SevenNet-l3i5 (machine-learned potential) gives Rb2AcOsO6 (Fm-3m) a polycrystalline shear modulus in the Voigt-Reuss-Hill approximation of 45.73 GPa, an isotropic Young's modulus in the Voigt–Reuss–Hill (VRH) scheme of 117.8 GPa, an elastic constant C11 of 177.7 GPa, an elastic constant C12 of 50.38 GPa, an elastic constant C44 of 36.55 GPa and a Poisson's ratio (Hill) of 0.288.

SevenNet-0 (machine-learned potential) gives Au5PdV2 (I4/mmm) a polycrystalline shear modulus in the Voigt-Reuss-Hill approximation of 18.58 GPa, an isotropic Young's modulus in the Voigt–Reuss–Hill (VRH) scheme of 53.06 GPa, a Γ-point frequency of the computational cell's topmost phonon branch of 165.5 cm-1, a Poisson's ratio (Hill) of 0.428, a longitudinal wave speed c_L in a polycrystal of 3.175 km/s and a speed of sound (shear waves, polycrystal) of 1.127 km/s.

PBEsol gives β-cristobalite SiO2 (I-42d) a polycrystalline shear modulus in the Voigt-Reuss-Hill approximation of 28.29 GPa, an isotropic Young's modulus in the Voigt–Reuss–Hill (VRH) scheme of 59.03 GPa, an elastic constant C11 of 81.86 GPa, an elastic constant C12 of -41.90 GPa, an elastic constant C13 of 12.91 GPa and an elastic constant C33 of 82.18 GPa. Measurements on SiO2 (amorphous) find a shear modulus of 31.5 GPa (fused silica fibre). Measurements on SiO2 (amorphous, fused quartz) find a Young's modulus of 73.1 GPa.

PET-MAD-S 1.6 (machine-learned potential) predicts that Ru6NbTi5 (Immm) has a polycrystalline shear modulus in the Voigt-Reuss-Hill approximation of 95.99 GPa, an isotropic Young's modulus in the Voigt–Reuss–Hill (VRH) scheme of 240.2 GPa, a Poisson's ratio (Hill) of 0.251, a longitudinal wave speed c_L in a polycrystal of 5.743 km/s, a speed of sound (shear waves, polycrystal) of 3.312 km/s and a θ_D^el of 445.5 K.

PET-OMAD-S (machine-learned potential) predicts that Ag3CuZr2Si4 (C222) has a polycrystalline shear modulus in the Voigt-Reuss-Hill approximation of 45.56 GPa, an isotropic Young's modulus in the Voigt–Reuss–Hill (VRH) scheme of 122.7 GPa, a Γ-point frequency of the computational cell's topmost phonon branch of 534.2 cm-1, an excess enthalpy over a mechanical mixture of I4/mmm ZrCu2Si2 and I4/mmm ZrAg2Si2 of 17.98 meV/atom, a Poisson's ratio (Hill) of 0.347 and a longitudinal wave speed c_L in a polycrystal of 5.236 km/s.

EAM (force field) predicts that Pt2NiCo8 (Cm) has a polycrystalline shear modulus in the Voigt-Reuss-Hill approximation of 56.65 GPa, an isotropic Young's modulus in the Voigt–Reuss–Hill (VRH) scheme of 154.4 GPa, a Γ-point frequency of the computational cell's topmost phonon branch of 290.3 cm-1, an excess enthalpy over a mechanical mixture of C2/m Co8Ni3 and C2/m Co8Pt3 of -4.844 meV/atom, a Poisson's ratio (Hill) of 0.363 and a longitudinal wave speed c_L in a polycrystal of 4.690 km/s.

PET-MAD-S 1.6 (machine-learned potential) gives Ba4PoI4 (C2/m) a polycrystalline shear modulus in the Voigt-Reuss-Hill approximation of 6.73 GPa, an isotropic Young's modulus in the Voigt–Reuss–Hill (VRH) scheme of 17.71 GPa, a Poisson's ratio (Hill) of 0.315, a longitudinal wave speed c_L in a polycrystal of 2.248 km/s, a speed of sound (shear waves, polycrystal) of 1.170 km/s and a θ_D^el of 107.6 K.

vdW-DF3-opt2 predicts that Pb2SiGeO6 (Fm-3m) has a polycrystalline shear modulus in the Voigt-Reuss-Hill approximation of 116.7 GPa, an isotropic Young's modulus in the Voigt–Reuss–Hill (VRH) scheme of 290.2 GPa, a Γ-point frequency of the computational cell's topmost phonon branch of 726.9 cm-1, an excess enthalpy over a mechanical mixture of Pm-3m PbSiO3 and Pm-3m PbGeO3 of -6.455 meV/atom, a Poisson's ratio (Hill) of 0.243 and a longitudinal wave speed c_L in a polycrystal of 6.084 km/s.

HSE06 gives AlGaMgS3Te (P1) a polycrystalline shear modulus in the Voigt-Reuss-Hill approximation of 21.37 GPa, an isotropic Young's modulus in the Voigt–Reuss–Hill (VRH) scheme of 54.37 GPa, a Poisson's ratio (Hill) of 0.272, a longitudinal wave speed c_L in a polycrystal of 4.543 km/s, a speed of sound (shear waves, polycrystal) of 2.541 km/s and a θ_D^el of 289.1 K.

r2SCAN gives AgBC4P4 (P-43m) a polycrystalline shear modulus in the Voigt-Reuss-Hill approximation of 2.10 GPa, an isotropic Young's modulus in the Voigt–Reuss–Hill (VRH) scheme of 6.16 GPa, an elastic constant C11 of 31.39 GPa, an elastic constant C12 of 28.20 GPa, an elastic constant C44 of 2.54 GPa and a Poisson's ratio (Hill) of 0.465.

PBEsol predicts that Cd2Ge2PSb3 (C2) has a polycrystalline shear modulus in the Voigt-Reuss-Hill approximation of 23.31 GPa, an isotropic Young's modulus in the Voigt–Reuss–Hill (VRH) scheme of 60.87 GPa, a Γ-point frequency of the computational cell's topmost phonon branch of 332.3 cm-1, a Poisson's ratio (Hill) of 0.306, a longitudinal wave speed c_L in a polycrystal of 3.868 km/s and a speed of sound (shear waves, polycrystal) of 2.046 km/s.

PET-OMAD-S (machine-learned potential) gives Cd4Mg2S5Te (Cm) a polycrystalline shear modulus in the Voigt-Reuss-Hill approximation of 16.07 GPa, an isotropic Young's modulus in the Voigt–Reuss–Hill (VRH) scheme of 43.84 GPa, a Γ-point frequency of the computational cell's topmost phonon branch of 361.2 cm-1, a Poisson's ratio (Hill) of 0.364, a longitudinal wave speed c_L in a polycrystal of 4.202 km/s and a speed of sound (shear waves, polycrystal) of 1.941 km/s.